Computed values

Formula & Symmetry & Functional & Total magnetic moment per atom [μB/atom] \\
\hline
ScZrBS2 & P3m1 & r2SCAN meta-GGA & 0.0 \\